Calculated properties

| Formula | Space group | System | Theory | Remark | Solute–vacancy binding energy (positive = attractive) [eV] |
|---|---|---|---|---|---|
| TiRu | Pm-3m | vacancy-mediated La diffusion, Ti-site substitutional–vacancy pair, vacancy also on the Ti site | optB86b-vdW on r2SCAN geometries | not checked against measurements | 0.61 |